{"formula": "MgAl2O4 spinel", "sg": "Fd-3m", "case": "In on Mg's site", "xc": "r2SCAN with HSE06 band edges", "remark": "such peaks were too low in GaN; this method missed its lab check on levels", "emission peak energy for radiative hole capture in charge state 0 [eV]": 4.79}
{"formula": "reaction SiHCH₂CHCH₂(a) → SiCH₂CHCH₂(a) + H(a) on IrSi(011), Si termination, b < a < c axis convention", "xc": "r2SCAN+rVV10//rev-vdW-DF2", "remark": "not checked against measurements", "reaction energy E_rxn, non-interacting separate adsorbates [eV]": 0.13}
{"formula": "reaction Ru(C6H6)(chd)(g) + 12 NH3(g) → Ru(s) + 12 HCN(g) + 19 H2(g)", "case": "chd: 1,3-cyclohexadiene", "xc": "RPBE//rev-vdW-DF2", "remark": "this method missed its lab check, putting depositions too far uphill", "electronic energy of reaction [eV]": 23.08, "free energy of reaction, ΔGr, at 200 °C and a partial pressure of 1 bar for each gas [eV]": 6.98, "free energy of reaction, ΔGr, at 300 °C and a partial pressure of 1 bar for each gas [eV]": 4.55, "free energy of reaction, ΔGr, at 400 °C and a partial pressure of 1 bar for each gas [eV]": 2.06}
{"formula": "reaction Al(CH₃)₂* + RhCl₃* → Al(CH₃)₂Cl* + RhCl₂* on the Al/Rh-terminated RhAl(110) surface", "xc": "r2SCAN+rVV10//rev-vdW-DF2", "remark": "the same calculation in rev-vdW-DF2 missed its lab check; close to its periodic image, so may depend on the cell's size; no saddle, as the path falls straight to the products; the top lies below the separated reactants or products", "proposed-path barrier height with the reactants adsorbed far apart as the zero of energy [eV]": -0.22}
{"formula": "TiCl4 adsorbed on bare amorphous Al2O3", "case": "coverage 0.90 per nm², reacted: split into TiCl3 (on Al and O) and Cl (on Al), 1 Ti-Cl bond opened", "xc": "RPBE-D3//r2SCAN+rVV10", "remark": "not checked against measurements; one small patch, and a learned potential made the glass; other products may be lower", "adsorption energy of the reacted state relative to the gas-phase molecule (negative if exothermic) [eV]": -2.56}
{"formula": "the asymmetric 46.8° grain boundary (1 -12 8)/(14 -3 2) (Σ19) in fluorite CoSi2", "xc": "r²SCAN", "remark": "not checked against measurements; a lower structure may exist; may depend on the cell's size", "excess energy of the grain boundary per unit area [J/m2]": 1.48}
{"formula": "adsorbate-free Si(100) with buckled Si-Si dimers in a p(2×2) arrangement", "case": "C atom (in C4H10AlO; bonded to H, O and 2 C) of reacted AlMe2(OiPr) (split into C4H10AlO (on Si) and CH3 (on Si)), 0.85 nm⁻² coverage", "xc": "r2SCAN ΔSCF on r2SCAN+rVV10 geometries", "remark": "its lab check passed, but had no case like this; other products may be lower; less sure, as electrons probably drifted into a level that the hole pulls down", "BE(C 1s) relative to E_vac of the surface prior to adsorption (single-line experimental calibration) [eV]": 292.24}
{"formula": "H substituting for one Mo atom at a depth of 5.0 Å in Si-terminated tetragonal MoSi₂(112)", "case": "H sits at the side of the vacancy, whose formation is included", "xc": "r2SCAN+rVV10 on rescaled rev-vdW-DF2 geometries", "remark": "the same calculation in rev-vdW-DF2 missed its lab check on pure metals", "substitution energy (H taken from gaseous ½ H2, Mo returned to solid Mo) [eV]": 4.28}
{"formula": "wurtzite ZnO:Ga with 4.17% cation-site substitution and 2.08% of cation sites vacant for charge compensation", "case": "zero stress, one Zn₄₅Ga₂O₄₈ special quasirandom structure (SQS)", "xc": "PBEsol", "remark": "not checked against measurements", "k_t² [%]": 6.7}
{"formula": "NiCl2(10-14)", "case": "reaction Ni* + Cl* + HI(g) → NiI* + HCl(g) at a top Ni atom (originally bonded to 5 Cl), 1.44 nm² cell", "xc": "rev-vdW-DF2//r2SCAN+rVV10", "remark": "not checked against measurements", "reaction energy of the ligand's uptake [eV]": -0.26}
{"formula": "paired Sr_Hf and V_O at the 180° DW on (010) in o-HfO₂ (Pca2_1)", "case": "no sign change of the tetragonal X2⁻ mode, polar layers in register, net charge 0, defect at fractional positions (0, 0, 0) and (0.25, -0.25, 0.25) of the nonpolar parent, O site with CN = 3, wall area 53 Å² per defect, wall migration by the shift-inside path (O stays in its cation tetrahedron)", "xc": "r2SCAN+rVV10", "remark": "not checked against measurements; the defect partly reverses its neighbours; the defect changes its form as the wall passes; a layer can be half reversed, so the wall's places are only nominal; an upper bound", "Eb (wall step through the defect, easier direction) [eV]": 0.070, "migration barrier for the domain-wall step through the defect, harder direction [eV]": 1.862, "overall migration barrier of the domain wall past the defect in the easier direction [eV]": 0.920, "largest overall uphill energy for the domain wall to get past the defect, harder of the two directions [eV]": 2.000}
{"formula": "β-CaGe₂", "case": "r²SCAN geometry", "xc": "HSE06 + Boltzmann transport with a constant mean free path", "remark": "not checked against measurements", "three-axis average of the transverse orbital MR at a field-mean free path product of 100 T nm [%]": 2.5, "three-axis average of the transverse orbital MR at a field-mean free path product of 1000 T nm [%]": 120, "longitudinal orbital MR ratio [ρ(B) − ρ(0)]/ρ(0) at Bℓ = 100 T nm, three-axis mean [%]": 0.72, "longitudinal orbital MR ratio [ρ(B) − ρ(0)]/ρ(0) at Bℓ = 1000 T nm, three-axis mean [%]": 15}
{"formula": "Ti(C₂H₅)I₃ on Al-terminated Al₃Ti(110)", "xc": "rev-vdW-DF2", "internal C-C bond length of the adsorbate [angstrom]": 1.54, "maximum Ti-I bond length within the adsorbate [angstrom]": 2.92}
{"formula": "As₂Se₃ (amorphous)", "case": "reaction As-As + H2O → As-OH + H-As of one molecule with one As-As bond, at one 2.52 Å bond picked for a low transition state, with the attacked As bonded to 2 Se and 1 As, and the leaving As to 2 Se and 1 As at angles of 86° and 96° to the bond", "xc": "r2SCAN on r2SCAN+rVV10 geometries", "remark": "barely checked against measurements; a learned potential made the glass; other bonds change too; probably about 0.2 eV too low, to judge by coupled cluster on molecules; the highest of 2 saddles", "barrier height from the molecule's lowest-energy configuration adjacent to the bond [eV]": 0.72}
{"formula": "Si solute at the fcc Ir Σ3 (112)[11̄0] STGB", "case": "substitutional at Ir site, 5.52 solute atoms/nm²", "xc": "PBEsol with spin–orbit coupling + Landauer transport", "remark": "the same calculation in r2SCAN missed its lab check on pure metals' clean boundaries; may not be converged", "solute contribution to the specific grain boundary resistance [fΩ m²]": 0.184, "ASR (area-specific resistance) [fΩ m²]": 0.785, "mean electron reflection probability [%]": 59.9, "G/A (Landauer) [×10¹⁵ S/m²]": 0.7629}
{"formula": "formation of the CI₃⁺/I⁻ ion pair in electron collisions with free CI₄ molecules", "xc": "PBE0-D3(BJ)//ωB97X-D3(BJ)", "remark": "not checked against measurements", "thermochemical reaction threshold ΔE(0 K) [eV]": 6.02}